Calculated properties

When MgAsP (space group I212121) (1 + 1 superlattice) is calculated with SG4 (remark: doubtful), the static dielectric constant is 15.1.